First-principles data

Crystal & Theory & Result \\
\hline
Σ3 (111)[1-10] symmetric tilt grain boundary in rock-salt TiN & r2SCAN & shortest N-N contact 2.59 Å; smallest distance between an nitrogen atom and any titanium atom 2.10 Å; shortest Ti-Ti contact 2.97 Å \\
(20$\bar{2}$5) TB in TaN (WC structure) & r2SCAN & shortest N-N contact 2.48 Å; smallest distance between an nitrogen atom and any tantalum atom 2.08 Å; shortest Ta-Ta contact 2.78 Å \\